Computed values

- c-diindium trioxide, complex formed by fluorine substituting for oxygen and nitrogen substituting for oxygen, charge 0, C1 symmetry, atom: the defect's F, with 4 In and 2 O as neighbours: r2SCAN meta-GGA highest local vibrational mode (LVM) frequency with only this atom allowed to move 373 cm⁻¹, middle principal Einstein frequency of the atom with the rest of the lattice held fixed 265 cm⁻¹, ν̃_E (softest axis, all other atoms fixed) 229 cm⁻¹